Simulation summary

ordered Ga0.2Al0.8 [R-3m]
functional: r²SCAN
Vzz(Ga): -3.12 ×10²¹ V/m²
gallium electric field gradient (EFG) asymmetry parameter: 0.00
magnitude of e²qQ/h at the Ga site: 12.9 MHz
maximum gallium nuclear quadrupole resonance (NQR) frequency: 6.45 MHz